Computed values

We ran vdW-DF3-opt2 on a (110) slab of strontium calcium zinc arsenide SrCaZnAs2 (Cmc21, #36) (8.2-Å-thick slab) and found that its valence band maximum below the vacuum level is 3.5 eV. When a 2D sheet of SrO4Cl2 (Ccce, #68) (thickness 1 layer) is calculated with vdW-DF3-opt2, the valence band maximum below the vacuum level is 4.9 eV. When ordered Ba0.5Ca0.5O(010) (Pnma, #62) (9.2-Å-thick slab) is calculated with GGA-PBEsol, the valence band maximum below the vacuum level is 2.3 eV. When the (100) surface of Hg3ZnTe4 (I-42m) (9.6 Å film) is calculated with r2SCAN meta-GGA, the valence band maximum below the vacuum level is 5.4 eV. We ran LAK on a (11-20) slab of strontium magnesium phosphide SrMg2P2 (P-3m1, #164) (12.8-Å-thick slab) and found that its valence band maximum below the vacuum level is 4.6 eV. When a (11-20) slab of francium lutetium sulfide FrLuS2 (R-3m, #166) (9.9-Å-thick slab) is calculated with DFT-LDA, the valence band maximum below the vacuum level is 4.1 eV. When Cd2SPo(110) (I-42d, #122) (8.9-Å-thick slab) is calculated with MS0, the valence band maximum below the vacuum level is 5.4 eV. We ran r2SCAN meta-GGA on Se incorporated on the Br sublattice (Se_{Br}) in a sheet of CaOBr (1/8 substitution) (remark: doubtful) and found that its valence band maximum below the vacuum level is 7.0 eV. We ran HISS on ordered Cd0.5Zn0.5S0.5Se0.5(100) (Pmn21, #31) (8.1-Å-thick slab) and found that its valence band maximum below the vacuum level is 6.9 eV. When TiSiC2(100) (P-4m2, #115) (11.1-Å-thick slab) is calculated with GGA-PBEsol, the valence band maximum below the vacuum level is 4.4 eV. We ran GGA-PBEsol on a (001) slab of strontium tin sulfide Sr2SnS3 (C2/c, #15) (11.9-Å-thick slab) and found that its valence band maximum below the vacuum level is 3.6 eV. We ran LAK on Al2BAs3(010) (Imm2, #44) (22.8-Å-thick slab) and found that its valence band maximum below the vacuum level is 4.9 eV.